Calculations on a Cr-for-Si substitution in 3C-SiC (No. 216) with r²SCAN with HSE06 band edges (remark: this method missed its lab check) yield a lowest stable charge state of 0.00 e. Calculations on interstitial Ti in β-Si3N4 (P63/m) with HSE06 hybrid DFT (remark: a lower state may be missing; a charge may not be stable; the carriers may be the host's own; this method missed its lab check) yield a lowest stable charge state of -4 e. Calculations on a La-for-Mo substitution in 2H-MoS2 with DD-RSH-CAM (remark: a charge may not be stable; this method missed its lab check) yield a lowest stable charge state of -3 e. With HSE06 hybrid DFT, we obtain for interstitial Zn in zinc-blende GeSi (F-43m) (remark: a lower state may be missing; a further charge may be stable; this method missed its lab check) a lowest stable charge state of 0.00 e. Calculations on B on Hf's site in HfZrO4 (P21) (an ordered alloy) with HSE06 hybrid DFT (remark: not checked against measurements) yield a lowest stable charge state of -1 e.